With PET-OMAD-S (machine-learned potential), we obtain for CaCd (R-3m, no. 166) a shear modulus (Hill average) of 19.81 GPa, a Young's modulus (Hill average) of 50.26 GPa, an elastic constant C11 of 50.43 GPa, an elastic constant C12 of 29.08 GPa, an elastic constant C44 of 29.94 GPa and a highest zone-centre vibration of the computed cell of 172.0 cm⁻¹.